LuZr3 [Pm-3m]; DFT-r2SCAN; V/N 24 Å3/atom
SiCl2 [Pnma]; r2SCAN+rVV10; ΔEf -1.2 eV/atom
BiPO4 [I-42m]; DFT-HSE06; calculated minimum direct band gap 5.06 eV
BiScO3 [R3c]; QSGW; calculated bandgap energy 5.5 eV